When monoclinic MgNb2O6 (magnesium niobate) (P2_1/c, no. 14) is calculated with PBE (remark: doubtful: it includes the strain energy of another functional's geometry), the energy relative to the Pbcn ordering is 39.07 meV/atom.